Simulation summary

α-phase Ga<sub>2</sub>O<sub>3</sub> (R-3c) where Zr occupies 1.56% of the Ga sites, dopant density 6.5 × 10²⁰ cm⁻³, periodic neutral impurities, r2SCAN lattice of the undoped host, spin-orbit coupling neglected; r2SCAN (remark: not checked against measurements); band velocity renormalization v/v<sub>undoped</sub> at the Fermi surface (corrected for Brillouin-zone folding): 0.99; unfolded spectral weight at the Fermi wave vector k<sub>F</sub>: 98 %; site-projected band weight on Zr (Fermi surface): 0.3 %; percentage contribution of the replaced atom to the undoped band at the Fermi level: 0.8 %
CdTe (F-43m) with Cl on 1.56% of the Te sites (2.3×10²⁰ cm⁻³), periodic array of neutral dopants, at the undoped r2SCAN+rVV10 lattice, no spin-orbit coupling; LAK on r2SCAN geometries (remark: not checked against measurements); band velocity renormalization v/v<sub>undoped</sub> at the Fermi surface (corrected for Brillouin-zone folding): 0.92; unfolded spectral weight at the Fermi wave vector k<sub>F</sub>: 70 %; site-projected band weight on Cl (Fermi surface): 2.5 %; percentage contribution of the replaced atom to the undoped band at the Fermi level: 0.9 %
bulk CdTe (F-43m) in which 3.12% of the tellurium sites are occupied by nitrogen (impurity density 4.5×10²⁰ cm⁻³), neutral dopant repeated periodically, cell clamped at the dopant-free r2SCAN+rVV10 lattice, SO coupling ignored; TASK on r2SCAN geometries (remark: not checked against measurements); band velocity renormalization v/v<sub>undoped</sub> at the Fermi surface (corrected for Brillouin-zone folding): 0.93; unfolded spectral weight at the Fermi wave vector k<sub>F</sub>: 92 %; site-projected band weight on N (Fermi surface): 2.0 %; percentage contribution of the replaced atom to the undoped band at the Fermi level: 2.6 %
Ta_Ti-doped TiO<sub>2</sub> anatase (I41/amd) at 6.25% Ti-site occupancy (1.8×10^21 cm^-3), periodic neutral impurities, r2SCAN lattice of the undoped host, spin-orbit coupling neglected; r2SCAN (remark: not checked against measurements); band velocity renormalization v/v<sub>undoped</sub> at the Fermi surface (corrected for Brillouin-zone folding): 1.01; unfolded spectral weight at the Fermi wave vector k<sub>F</sub>: 99 %; site-projected band weight on Ta (Fermi surface): 2.5 %; percentage contribution of the replaced atom to the undoped band at the Fermi level: 6.0 %